Simulation summary

At the r2SCAN+rVV10 level, hexagonal SrIn2P2(0001)/monoclinic InNbO4(010) shows a work of separation of 1.27 J/m², a shortest distance across of 2.13 Å and an interface dipole of 0.11 eV.
At the r2SCAN+rVV10 level, ZnWO4(010) covered by Sn(100) (remark: this method failed a lab check: a work of adhesion's change between two substrates) shows a work of separation of 0.46 J/m², a work of adhesion (at most twice the metal's surface energy) of 0.46 J/m² and a contact angle of 103 degrees.
According to r2SCAN+rVV10, Cmc21 Ca3Ti2O7(100) on P21/c La2Si2O7(011) has a work of separation of 1.23 J/m², a shortest distance across of 2.28 Å and an interface dipole of 0.61 eV.
At the r2SCAN+rVV10 level, orthorhombic CaZrO3(010)/orthorhombic PdS2(001) shows a work of separation of 0.75 J/m², a shortest distance across of 2.86 Å and an interface dipole of 0.13 eV.